First-principles data

Nb4CN [P21/m] by DFT (r2SCAN) => lattice constant a 4.920 Å, lattice constant b 3.127 Å, lattice constant c 10.84 Å, β of the conventional cell 90.08 °
ordered Ge0.5Si2.5N4 [I-4], Sb incorporated on the Si sublattice (site 2 of 2), on 1 of 10 sublattice sites by DFT (PBE) => lattice constant a 6.618 Å, lattice constant c 6.747 Å, mean distance from the doped site to its 4 nearest neighbours 2.121 Å, change in volume per atom 5.059 %
TiSi2O6 [C2], P substituting for O (site 3 of 3), 16.7% P by DFT (PBE) => lattice constant a 10.21 Å, lattice constant b 5.091 Å, lattice constant c 6.069 Å, mean distance from the doped site to its 2 nearest neighbours 2.318 Å, change in volume per atom 12.98 %
rock-salt zirconium(III) nitride, Nb incorporated on the Zr sublattice, on 1 of 16 sublattice sites by DFT (PBEsol) => lattice constant a 4.543 Å, mean distance from the doped site to its 6 nearest neighbours 2.272 Å, change in volume per atom -0.724 %
ZrTiCSe [R3m], S incorporated on the Se sublattice, on 1 of 7 sublattice sites by DFT (PBEsol) => lattice constant a 3.347 Å, lattice constant c 18.03 Å, mean distance from the doped site to its 6 nearest neighbours 2.671 Å, change in volume per atom -0.895 %
Fe5PtNi4 [P2/m], Cu incorporated on the Ni sublattice (next to 8 Fe, 3 Ni and 1 Pt), 12.5% Cu doping by DFT (PBE) => lattice constant a 4.458 Å, lattice constant b 2.580 Å, lattice constant c 10.54 Å, mean distance from the doped site to its 12 nearest neighbours 2.581 Å, change in volume per atom 0.486 %
ordered In0.5Ga1.5O3 [R3] by DFT (PBEsol) => lattice constant a 5.129 Å, lattice constant c 13.68 Å
orthorhombic BaSi2 [Pnma], As substituting for Si (site 3 of 3), 1 in 16 by DFT (PBE) => lattice constant a 9.104 Å, lattice constant b 6.725 Å, lattice constant c 11.58 Å, mean distance from the doped site to its 3 nearest neighbours 2.475 Å, change in volume per atom -0.243 %
ordered Ga0.5Al0.5N [Cm], Zn incorporated on the Ga sublattice (site 1 of 3), on 1 of 9 sublattice sites by DFT (r2SCAN) => lattice constant a 11.54 Å, lattice constant b 3.140 Å, lattice constant c 7.483 Å, mean distance from the doped site to its 4 nearest neighbours 1.999 Å, change in volume per atom 0.300 %
wurtzite GeC [P63mc], Co substituting for Ge, 1 in 24 by DFT (PBE) => lattice constant a 3.238 Å, lattice constant c 5.356 Å, mean distance from the doped site to its 4 nearest neighbours 1.929 Å, change in volume per atom -0.449 %
FeCoNi, slab model of the (100) surface, thickness ≈ 12 Å, indexed as {0001} in the underlying hexagonal cell by DFT-LDA => lattice constant a 2.406 Å, lattice constant b 4.197 Å, mean distance to the nearest neighbour 2.384 Å, height between the outermost atoms 9.907 Å
beta-trisilicon tetranitride [P63/m], C incorporated on the N sublattice (site 1 of 2), on 1 of 16 sublattice sites by DFT-LDA => lattice constant a 7.646 Å, lattice constant c 2.879 Å, mean distance from the doped site to its 3 nearest neighbours 1.801 Å, change in volume per atom 1.358 %